Computed values

BaCaBi [I4/mmm, no. 139], pair: Ba Ca
functional: PET-MAD, in a cluster expansion on structures that the potential relaxed and DFT didn't
remark: or higher
temperature of complete disorder from a cluster expansion fitted to a machine-learned potential: 4000 K